Calculations on CoNi₄Pd₃ (space group I4/mmm, no. 139) with DFT-HSE06 yield an electronic density of states near the Fermi level (within about 0.2 eV) of 0.421 states/eV per atom, an electron spin polarization in an energy window around EF of -49.18 % and a maximum site-projected spin moment of 2.098 μB.
Calculations on W2Ru7Ir (space group P3m1) with BLYP yield an electronic density of states near the Fermi level (within about 0.2 eV) of 0.855 states/eV per atom.